Relaxed structures from a DFT study of IrCp(CO)2 adsorbed on Ir(111) precovered with 7.4 O per nm²

They can include metastable forms and reference structures, such as a clean host or a free molecule. Learned potentials proposed many of the starting structures, and made any amorphous part.

A slab (C7H5Ir151O14), relaxed in rev-vdW-DF2 with the first 100 atoms held:
177
Lattice="13.643 0 0 -6.8215 11.8152 0 0 0 30" pbc="T T F"
Ir 1.364 0.788 6
Ir 4.093 0.788 6
Ir 6.821 0.788 6
Ir 9.55 0.788 6
Ir 12.279 0.788 6
Ir 0 3.151 6
Ir 2.729 3.151 6
Ir 5.457 3.151 6
Ir 8.186 3.151 6
Ir 10.914 3.151 6
Ir -1.364 5.514 6
Ir 1.364 5.514 6
Ir 4.093 5.514 6
Ir 6.822 5.514 6
Ir 9.55 5.514 6
Ir -2.729 7.877 6
Ir 0 7.877 6
Ir 2.729 7.877 6
Ir 5.457 7.877 6
Ir 8.186 7.877 6
Ir -4.093 10.24 6
Ir -1.364 10.24 6
Ir 1.364 10.24 6
Ir 4.093 10.24 6
Ir 6.822 10.24 6
Ir 0 0 8.228
Ir 2.729 0 8.228
Ir 5.457 0 8.228
Ir 8.186 0 8.228
Ir 10.914 0 8.228
Ir -1.364 2.363 8.228
Ir 1.364 2.363 8.228
Ir 4.093 2.363 8.228
Ir 6.822 2.363 8.228
Ir 9.55 2.363 8.228
Ir -2.729 4.726 8.228
Ir 0 4.726 8.228
Ir 2.729 4.726 8.228
Ir 5.457 4.726 8.228
Ir 8.186 4.726 8.228
Ir -4.093 7.089 8.228
Ir -1.364 7.089 8.228
Ir 1.364 7.089 8.228
Ir 4.093 7.089 8.228
Ir 6.821 7.089 8.228
Ir -5.457 9.452 8.228
Ir -2.729 9.452 8.228
Ir 0 9.452 8.228
Ir 2.729 9.452 8.228
Ir 5.457 9.452 8.228
Ir 0 1.575 10.456
Ir 2.729 1.575 10.456
Ir 5.457 1.575 10.456
Ir 8.186 1.575 10.456
Ir 10.914 1.575 10.456
Ir -1.364 3.938 10.456
Ir 1.364 3.938 10.456
Ir 4.093 3.938 10.456
Ir 6.822 3.938 10.456
Ir 9.55 3.938 10.456
Ir -2.729 6.301 10.456
Ir 0 6.301 10.456
Ir 2.729 6.301 10.456
Ir 5.457 6.301 10.456
Ir 8.186 6.301 10.456
Ir -4.093 8.665 10.456
Ir -1.364 8.665 10.456
Ir 1.364 8.665 10.456
Ir 4.093 8.665 10.456
Ir 6.821 8.665 10.456
Ir -5.457 11.027 10.456
Ir -2.729 11.027 10.456
Ir 0 11.027 10.456
Ir 2.729 11.027 10.456
Ir 5.457 11.027 10.456
Ir 1.364 0.788 12.684
Ir 4.093 0.788 12.684
Ir 6.821 0.788 12.684
Ir 9.55 0.788 12.684
Ir 12.279 0.788 12.684
Ir 0 3.151 12.684
Ir 2.729 3.151 12.684
Ir 5.457 3.151 12.684
Ir 8.186 3.151 12.684
Ir 10.914 3.151 12.684
Ir -1.364 5.514 12.684
Ir 1.364 5.514 12.684
Ir 4.093 5.514 12.684
Ir 6.822 5.514 12.684
Ir 9.55 5.514 12.684
Ir -2.729 7.877 12.684
Ir 0 7.877 12.684
Ir 2.729 7.877 12.684
Ir 5.457 7.877 12.684
Ir 8.186 7.877 12.684
Ir -4.093 10.24 12.684
Ir -1.364 10.24 12.684
Ir 1.364 10.24 12.684
Ir 4.093 10.24 12.684
Ir 6.822 10.24 12.684
Ir 8.193 0.006 14.949
Ir 10.912 0.003 14.866
Ir 13.632 0.007 14.947
Ir 1.358 2.352 14.905
Ir 4.093 2.375 14.863
Ir 6.822 2.351 14.905
Ir 9.556 2.376 14.92
Ir 12.268 2.373 14.917
Ir -0.003 4.747 14.893
Ir 2.725 4.729 14.899
Ir 5.455 4.73 14.903
Ir 8.184 4.747 14.891
Ir 10.911 4.714 14.93
Ir -4.08 7.106 14.923
Ir -1.381 7.105 14.923
Ir 1.37 7.071 14.927
Ir 4.092 7.093 14.923
Ir 6.81 7.071 14.93
Ir -5.462 9.461 14.862
Ir 0.003 9.462 14.865
Ir 2.708 9.453 14.904
Ir 5.477 9.454 14.904
Ir -4.088 11.81 14.888
Ir -1.375 11.81 14.889
Ir -2.73 9.459 14.95
Ir 4.09 3.964 17.038
Ir 4.095 8.681 17.038
Ir 2.744 1.634 17.091
Ir 5.437 1.635 17.087
Ir 1.4 3.927 17.084
Ir 6.79 3.925 17.084
Ir 0.049 6.297 17.149
Ir 8.137 6.291 17.149
Ir 1.38 8.656 17.091
Ir 6.806 8.658 17.099
Ir -5.476 11.046 17.123
Ir 0.018 11.045 17.118
Ir 0.1 1.559 17.162
Ir 8.081 1.557 17.166
Ir 10.915 1.618 17.196
Ir -1.386 3.897 17.186
Ir 9.568 3.898 17.184
Ir -2.728 6.365 17.177
Ir -4.067 8.664 17.215
Ir -1.394 8.664 17.219
Ir 2.67 10.946 17.215
Ir 5.515 10.947 17.213
Ir -2.729 11.072 17.233
Ir 2.701 6.294 17.317
Ir 5.484 6.292 17.321
O 9.493 0.771 18.415
O 12.334 0.77 18.417
O -1.347 5.51 18.436
O 9.534 5.511 18.439
O 0.06 7.914 18.442
O 8.125 7.911 18.441
O 4.091 0.934 18.457
O 0.1 3.163 18.465
O 8.085 3.16 18.466
O 4.092 10.148 18.482
O -4.204 10.29 18.47
O -1.254 10.29 18.47
C 2.695 6.717 19.239
C 5.511 6.683 19.245
Ir 4.077 5.139 19.382
H 5.326 2.459 20.01
H 2.616 2.589 20.059
O 5.974 7.329 20.114
O 2.255 7.395 20.096
C 4.732 3.239 20.479
C 3.301 3.306 20.505
C 5.239 4.396 21.155
C 2.931 4.502 21.207
H 6.291 4.648 21.275
H 1.914 4.851 21.37
C 4.126 5.17 21.628
H 4.182 6.119 22.154

A slab (C7H5Ir151O14), relaxed in rev-vdW-DF2 with the first 100 atoms held:
177
Lattice="13.643 0 0 -6.8215 11.8152 0 0 0 32.5" pbc="T T F"
Ir 1.364 0.788 6
Ir 4.093 0.788 6
Ir 6.821 0.788 6
Ir 9.55 0.788 6
Ir 12.279 0.788 6
Ir 0 3.151 6
Ir 2.729 3.151 6
Ir 5.457 3.151 6
Ir 8.186 3.151 6
Ir 10.914 3.151 6
Ir -1.364 5.514 6
Ir 1.364 5.514 6
Ir 4.093 5.514 6
Ir 6.822 5.514 6
Ir 9.55 5.514 6
Ir -2.729 7.877 6
Ir 0 7.877 6
Ir 2.729 7.877 6
Ir 5.457 7.877 6
Ir 8.186 7.877 6
Ir -4.093 10.24 6
Ir -1.364 10.24 6
Ir 1.364 10.24 6
Ir 4.093 10.24 6
Ir 6.822 10.24 6
Ir 0 0 8.228
Ir 2.729 0 8.228
Ir 5.457 0 8.228
Ir 8.186 0 8.228
Ir 10.914 0 8.228
Ir -1.364 2.363 8.228
Ir 1.364 2.363 8.228
Ir 4.093 2.363 8.228
Ir 6.822 2.363 8.228
Ir 9.55 2.363 8.228
Ir -2.729 4.726 8.228
Ir 0 4.726 8.228
Ir 2.729 4.726 8.228
Ir 5.457 4.726 8.228
Ir 8.186 4.726 8.228
Ir -4.093 7.089 8.228
Ir -1.364 7.089 8.228
Ir 1.364 7.089 8.228
Ir 4.093 7.089 8.228
Ir 6.821 7.089 8.228
Ir -5.457 9.452 8.228
Ir -2.729 9.452 8.228
Ir 0 9.452 8.228
Ir 2.729 9.452 8.228
Ir 5.457 9.452 8.228
Ir 0 1.575 10.456
Ir 2.729 1.575 10.456
Ir 5.457 1.575 10.456
Ir 8.186 1.575 10.456
Ir 10.914 1.575 10.456
Ir -1.364 3.938 10.456
Ir 1.364 3.938 10.456
Ir 4.093 3.938 10.456
Ir 6.822 3.938 10.456
Ir 9.55 3.938 10.456
Ir -2.729 6.301 10.456
Ir 0 6.301 10.456
Ir 2.729 6.301 10.456
Ir 5.457 6.301 10.456
Ir 8.186 6.301 10.456
Ir -4.093 8.665 10.456
Ir -1.364 8.665 10.456
Ir 1.364 8.665 10.456
Ir 4.093 8.665 10.456
Ir 6.821 8.665 10.456
Ir -5.457 11.027 10.456
Ir -2.729 11.027 10.456
Ir 0 11.027 10.456
Ir 2.729 11.027 10.456
Ir 5.457 11.027 10.456
Ir 1.364 0.788 12.684
Ir 4.093 0.788 12.684
Ir 6.821 0.788 12.684
Ir 9.55 0.788 12.684
Ir 12.279 0.788 12.684
Ir 0 3.151 12.684
Ir 2.729 3.151 12.684
Ir 5.457 3.151 12.684
Ir 8.186 3.151 12.684
Ir 10.914 3.151 12.684
Ir -1.364 5.514 12.684
Ir 1.364 5.514 12.684
Ir 4.093 5.514 12.684
Ir 6.822 5.514 12.684
Ir 9.55 5.514 12.684
Ir -2.729 7.877 12.684
Ir 0 7.877 12.684
Ir 2.729 7.877 12.684
Ir 5.457 7.877 12.684
Ir 8.186 7.877 12.684
Ir -4.093 10.24 12.684
Ir -1.364 10.24 12.684
Ir 1.364 10.24 12.684
Ir 4.093 10.24 12.684
Ir 6.822 10.24 12.684
Ir 0.01 0.01 14.918
Ir 2.72 0.001 14.921
Ir 8.185 0.008 14.866
Ir 1.376 2.357 14.891
Ir 4.099 2.364 14.869
Ir 6.82 2.361 14.915
Ir 9.543 2.381 14.89
Ir 12.266 2.36 14.908
Ir -2.718 4.717 14.901
Ir 0.014 4.735 14.923
Ir 2.714 4.716 14.898
Ir 5.444 4.732 14.922
Ir 8.181 4.722 14.87
Ir -4.094 7.091 14.932
Ir -1.387 7.082 14.897
Ir 1.353 7.106 14.918
Ir 4.1 7.086 14.9
Ir 6.836 7.094 14.924
Ir 8.172 9.445 14.9
Ir -2.722 9.46 14.92
Ir -0.004 9.459 14.863
Ir 2.721 9.451 14.938
Ir 5.454 9.455 14.868
Ir -1.366 11.805 14.919
Ir 4.089 11.802 14.917
Ir 0.002 1.567 17.1
Ir 5.547 1.574 17.122
Ir 8.158 1.65 17.146
Ir 10.9 1.587 17.089
Ir 6.775 3.865 17.127
Ir 9.552 3.926 17.12
Ir 4.09 3.958 17.11
Ir 2.723 6.299 17.068
Ir -4.078 8.641 17.124
Ir -1.365 8.673 17.12
Ir 4.077 8.663 17.118
Ir 0.014 11.04 17.123
Ir 5.456 11.056 17.11
Ir 2.728 1.555 17.208
Ir -1.396 3.844 17.163
Ir 1.387 3.98 17.184
Ir -2.769 6.348 17.181
Ir 0.073 6.316 17.174
Ir 5.384 6.271 17.158
Ir 8.21 6.349 17.207
Ir 1.417 8.64 17.2
Ir 6.839 8.65 17.206
Ir -2.63 10.986 17.165
Ir 2.816 11.003 17.204
Ir -5.478 11.103 17.185
O 4.217 0.802 18.436
O 9.539 0.862 18.428
O 6.801 5.436 18.401
O -1.356 5.501 18.368
O -4.077 10.195 18.427
O 1.348 10.277 18.444
O -0.006 3.067 18.461
O 2.798 3.192 18.462
O 9.541 5.439 18.475
O -0.034 7.921 18.461
O 5.369 7.882 18.456
O 6.759 10.297 18.463
H -1.244 10.117 19.706
O 6.553 2.216 20.553
C -1.418 10.009 20.773
H -3.658 10.037 20.908
C 6.058 1.372 21.17
C -2.697 9.966 21.409
H 0.673 9.846 21.584
C -0.397 9.862 21.773
Ir -1.553 11.806 22.143
C -2.457 9.859 22.819
C -1.038 9.758 23.04
C 4.567 1.22 23.352
H -3.221 9.812 23.59
H -0.546 9.647 24.001
O 4.115 1.964 24.114
